DFT results

formula	symmetry	system	theory	remark	result
MoCr4Ir	F-43m	-	vdW-DF-C09	-	electronic density of states near the Fermi level (within about 0.4 eV) 0.969 states/eV per atom
D022 VAl3	-	-	PBEsol+SOC	-	electronic density of states near the Fermi level (within about 0.4 eV) 0.297 states/eV per atom
Mg2ScPd	Cmcm	Ca substituting for Mg, 1 in 12	TM	-	electronic density of states near the Fermi level (within about 0.4 eV) 0.671 states/eV per atom
Mg2Fe3P	R-3m, rhombohedral	-	HISS	not the ground state	electronic density of states near the Fermi level (within about 0.4 eV) 0.370 states/eV per atom; near-E_F spin polarization -29.11 %; maximum local spin moment 3.027 Bohr magnetons
NiCuAl4	P-3m1, trigonal	neutral Cu vacancy (V_Cu), 24-atom host supercell	rVV10	-	electronic density of states near the Fermi level (within about 0.4 eV) 0.405 states/eV per atom
Pt2NiCu5	Pbam, orthorhombic	neutral Cu vacancy (V_Cu) (site 2 of 3), 32-atom host supercell	DFT (PBEsol)	-	electronic density of states near the Fermi level (within about 0.4 eV) 0.863 states/eV per atom
NbCo9Al2	P4/mmm, tetragonal	neutral Al vacancy (V_Al), 48-atom host supercell	DFT (PBEsol)	-	electronic density of states near the Fermi level (within about 0.4 eV) 1.284 states/eV per atom; near-E_F spin polarization -58.42 %; M_tot per cell 39.38 Bohr magnetons; maximum local spin moment 1.607 Bohr magnetons
MgYbGa4	P-6m2, hexagonal	-	HSE06 hybrid DFT	doubtful	electronic density of states near the Fermi level (within about 0.4 eV) 0.161 states/eV per atom
TiV2WSi8	P2, monoclinic	-	HSE06 hybrid DFT	-	electronic density of states near the Fermi level (within about 0.4 eV) 0.262 states/eV per atom
Al3 Cu2	P$\bar{3}$m1	Bi replacing Al (11-fold site), 1 in every 18 substituted	DFT (PBEsol)	-	electronic density of states near the Fermi level (within about 0.4 eV) 0.292 states/eV per atom
Ir3RhAl6	P3m1, trigonal	neutral Al vacancy (V_Al) (site 5 of 6), 30-atom host supercell	DFT (PBEsol)	-	electronic density of states near the Fermi level (within about 0.4 eV) 0.487 states/eV per atom
La3Zn2	I4/mmm, tetragonal	Gd incorporated on the La sublattice (Gd_La) (13-fold site), on 1 of 15 sublattice sites	r2SCAN meta-GGA	doubtful: the cells may be in different spin or electronic states, so their differences needn't come from the stated change	electronic density of states near the Fermi level (within about 0.4 eV) 0.914 states/eV per atom
La3RhPt2Sn3	P31m, trigonal	neutral Pt interstitial (Pt_i), 27-atom host supercell	DFT (PBEsol)	-	electronic density of states near the Fermi level (within about 0.4 eV) 0.437 states/eV per atom
BaW4O12	Im-3m, cubic	Mo incorporated on the W sublattice (Mo_W), on 1 of 8 sublattice sites	HSE06 hybrid DFT	-	electronic density of states near the Fermi level (within about 0.4 eV) 0.149 states/eV per atom
Au3Ag3In2	P3m1, trigonal	neutral Ag on the In site (Ag_In) (next to 3 Ag and 6 In), 32-atom host supercell	DFT (PBEsol)	-	electronic density of states near the Fermi level (within about 0.4 eV) 0.306 states/eV per atom
ZnCuAl4O8	F-43m, cubic	-	r2SCAN meta-GGA	-	electronic density of states near the Fermi level (within about 0.4 eV) 0.222 states/eV per atom; near-E_F spin polarization -97.94 %; maximum local spin moment 0.649 Bohr magnetons; mixing energy relative to ZnAl2O4 and CuAl2O4 in the Fd-3m structure 2.642 meV/atom
LaIr4B4	P42/n, tetragonal	P incorporated on the B sublattice (P_B), on 1 of 16 sublattice sites	r2SCAN meta-GGA	-	electronic density of states near the Fermi level (within about 0.4 eV) 0.306 states/eV per atom
Zr4CO	Pnc2, orthorhombic	neutral O interstitial (O_i), 24-atom host supercell	DFT (PBEsol)	-	electronic density of states near the Fermi level (within about 0.4 eV) 0.656 states/eV per atom
LaNiO3	R-3c	-	r²SCAN+rVV10	-	electronic density of states near the Fermi level (within about 0.4 eV) 0.269 states/eV per atom
beta-Cu3V2O8	-	Ru incorporated on the vanadium sublattice (Ru_V), on 1 of 4 sublattice sites	DFT (PBEsol)	not the ground state; doubtful: the moment doesn't fit the electron count, so bands are partly filled on this k-mesh	electronic density of states near the Fermi level (within about 0.4 eV) 0.352 states/eV per atom; near-E_F spin polarization -4.94 %; M_tot per cell 0.777 Bohr magnetons; maximum local spin moment 0.464 Bohr magnetons
GeSi6C	Pmm2, orthorhombic	neutral Si vacancy (V_Si) (site 4 of 6), 32-atom host supercell	rev-vdW-DF2	-	electronic density of states near the Fermi level (within about 0.4 eV) 0.134 states/eV per atom
Si11C	P-4m2, tetragonal	neutral interstitial Cu atom (Cu_i), 48-atom host supercell	HSE06 hybrid DFT	-	electronic density of states near the Fermi level (within about 0.4 eV) 0.096 states/eV per atom
Pd3Ag2Sn	C2/m, monoclinic	Pt incorporated on the Pd sublattice (Pt_Pd) (next to 6 Ag, 4 Pd and 2 Sn), on 1 of 18 sublattice sites	r²SCAN+SOC	-	electronic density of states near the Fermi level (within about 0.4 eV) 0.285 states/eV per atom
HfZr3N	Pm-3m, cubic	neutral Hf vacancy (V_Hf), 40-atom host supercell	SCAN+rVV10	-	electronic density of states near the Fermi level (within about 0.4 eV) 0.802 states/eV per atom